Calculated properties

monoclinic Ba₂BiTaO₆ (space group #12)
functional: DFT (PBEsol)
shortest distance from Bi to another atom: 2.336 Å